DFT results

| Crystal | Space group | Case | Theory | Result |
|---|---|---|---|---|
| CoNi7Si8 | P-1, #2 | dilute Sn solute | r²SCAN | solution energy of Sn on the Si site 1.08 eV; heat of solution of tin on the silicon sublattice at the solubility limit 1.08 eV; misfit volume of substitutional tin on the silicon sublattice 9.2 Å3 |
| MgHf3N4 | C2/m, #12 | (101) slab | r²SCAN | E_surf 1.57 J/m^2 |
| Na2CdSiS4 | Pmn21, #31 | NSP calculation | r2SCANh | calculated minimum vertical gap between the valence and conduction bands 3.22 eV; density 2.69 g cm⁻³ |
| Ba8Ta7TcO16N8 | P4mm | - | r²SCAN | shear modulus G 86 GPa; Young's modulus E 212 GPa |